Calculated properties

an extra Pt atom in amorphous Si3N4 (mean over cells' lowest sites) was studied in r²SCAN (remark: not checked against measurements; a learned potential made the glass; the guest binds to a flaw of the glass in some cells), where its (+2/0) level relative to the valence band maximum equals 0.62 eV.

polar orthorhombic (Pca21) HfO2 with Ba on 6.25% of the cation sites and Nb on 12.5% of the cation sites (stress-free, one quasi-random Hf26Nb4Ba2O64 cell, single domain, axis 1 the long one and 3 along the polarization as counted from fluorite) was studied in r2SCAN+rVV10 (remark: not checked against measurements), where its piezoelectric constant e33 equals -1.40 C m⁻², its piezoelectric constant e31 equals -2.29 C m⁻², its piezoelectric constant e32 equals -2.13 C m⁻², its piezoelectric constant e15 equals -0.38 C m⁻² and its piezoelectric constant e24 equals 0.56 C m⁻².